Calculated properties

According to DFT-HSE06, a W-for-Ga substitution (WGa) in β-Ga2O3 (charge +2, spin 1/2, on the Ga site with 6 O at a mean 2.00 Å, about Cs symmetry, nucleus: O with 2 Ga at 1.89 to 2.04 Å and 1 W at 1.93 Å, 1.93 Å from the atom with the most spin, mean of 2 alike) has an isotropic ¹⁷O hyperfine coupling a of 3.57 MHz, an axial ¹⁷O hyperfine coupling b (A∥ = a + 2b) of -7.24 MHz, a net spin on the atom (in its Voronoi cell) of 0.049 electrons and a net p spin on the atom (in its PAW sphere) of 0.010 electrons. At the PBEsol on HSE06 geometries level, an Au interstitial (Au_i) in low quartz (SiO2) (charge 0, spin 1/2, about C1 symmetry, nucleus: O with 2 Si at 1.63 to 1.64 Å and 1 Au at 2.33 Å, 2.33 Å from the atom with the most spin) (remark: this charge is never the stable one) shows an isotropic ¹⁷O hyperfine coupling a of -44.2 MHz, an axial ¹⁷O hyperfine coupling b (A∥ = a + 2b) of -6.87 MHz, a quadrupole coupling eQVzz/h of ¹⁷O of -4.95 MHz and a net spin on the atom (in its Voronoi cell) of 0.051 electrons. At the PBEsol on HSE06 geometries level, an Al–N defect pair (AlHf–NO) in m-HfO2 (charge +3, spin 1/2, on the O site with 3 Hf at a mean 2.08 Å, about C1 symmetry, nucleus: O with 1 N at 1.30 Å and 2 Hf at 2.16 to 2.38 Å, 1.3 Å from the atom with the most spin) shows an isotropic ¹⁷O hyperfine coupling a of -10.7 MHz, an axial ¹⁷O hyperfine coupling b (A∥ = a + 2b) of -40.2 MHz, a quadrupole coupling eQVzz/h of ¹⁷O of -10.8 MHz and a net spin on the atom (in its Voronoi cell) of 0.238 electrons. According to DD-PBE0 on HSE06 geometries, a Ti-for-Hf substitution (TiHf) in HfZrO4 (space group Pc, monoclinic) (polar orthorhombic phase, Hf and Zr in alternate (001) planes, charge +2, spin 1, about C1 symmetry, nucleus: O with 2 Zr at 2.19 to 2.31 Å, 1 Ti at 2.21 Å and 1 O at 2.49 Å, with the most spin) (remark: a lower, rearranged state exists) has an isotropic ¹⁷O hyperfine coupling a of -21.9 MHz, an axial ¹⁷O hyperfine coupling b (A∥ = a + 2b) of -61.8 MHz, a quadrupole coupling eQVzz/h of ¹⁷O of -13.7 MHz and a net spin on the atom (in its Voronoi cell) of 0.831 electrons. At the PBEsol on HSE06 geometries level, a Sb-for-Al substitution (SbAl) in corundum (Al2O3) (charge -1, spin 1/2, about C3 symmetry, nucleus: O with 4 Al at 1.88 to 2.00 Å, 2.93 Å from the atom with the most spin, mean of 3 alike) shows an isotropic ¹⁷O hyperfine coupling a of -45.5 MHz, an axial ¹⁷O hyperfine coupling b (A∥ = a + 2b) of -4.80 MHz, a quadrupole coupling eQVzz/h of ¹⁷O of 2.15 MHz and a net spin on the atom (in its Voronoi cell) of 0.052 electrons. According to DFT-HSE06, a Zn–Zn defect pair (ZnGa–ZnGa) in InGaZnO4 (space group P2/m, monoclinic) (Ga and Zn ordered in rows, charge +1, spin 3/2, about Cs symmetry, nucleus: O with 3 Zn at 2.00 to 2.01 Å, with the most spin) has an isotropic ¹⁷O hyperfine coupling a of -17.9 MHz, an axial ¹⁷O hyperfine coupling b (A∥ = a + 2b) of -41.4 MHz, a quadrupole coupling eQVzz/h of ¹⁷O of -13.6 MHz, a field-gradient asymmetry η of 0.01, a net spin on the atom (in its Voronoi cell) of 0.831 electrons and a net s spin on the atom (in its PAW sphere) of 0.013 electrons. At the r2SCAN on HSE06 geometries level, an Al–vacancy defect pair (AlZn–VZn) in wurtzite ZnO (space group P63mc, hexagonal) (charge 0, spin 1/2, about C1 symmetry, nucleus: O with 4 Zn at 1.97 to 1.99 Å, 3.0 Å from the atom with the most spin) (remark: in a test radical the isotropic part was over 25% off the all-electron value) shows an isotropic ¹⁷O hyperfine coupling a of -3.92 MHz and an axial ¹⁷O hyperfine coupling b (A∥ = a + 2b) of -6.63 MHz.